We ran RPBE-D3//r2SCAN+rVV10 on H2S adsorbed on amorphous HfO2 with 6.7 OH per nm² (coverage 0.84 per nm², intact) (remark: not checked against measurements; one small patch, and a learned potential made the glass) and found that its adsorption energy, negative when adsorption is favourable is -0.56 eV.

We ran r2SCAN+rVV10 on polar orthorhombic ZrO$_2$ with Ge substituting for 6.25% of the cations ((001) film at -1% biaxial strain, one quasi-random Zr30Ge2O64 cell, lowest unconstrained path found for polarization reversal in 32 formula units) and found that its saddle-point volume per cation site is 33.44 Å^3 and its calculated band-gap energy (at the transition state) is 4.43 eV.

We ran transition-state theory on r2SCAN+rVV10 on (cyclopentadienyl)tris(dimethylamido)hafnium adsorbed on a full inhibitor layer of butanethiol (bound by BuSH → C4H9* + S* + ½ H2; 2.7 per nm²) on clean tungsten (110) surface (1.48 nm² cell, gas at 10 Pa) (remark: not checked against measurements; with estimated vibrations) and found that its log10 of the equilibrium site occupancy (fraction of sites) by the intact molecule at 250 °C, neglecting reactions is -7.3.

When the gas-phase dissociation Zr(O)H2 → Zr(O)H + H is calculated with B2GP-PLYP-D3(BJ)//ωB97X-D3(BJ) (remark: not checked against measurements), the bond dissociation energy (BDE) at 0 K is 2.88 eV.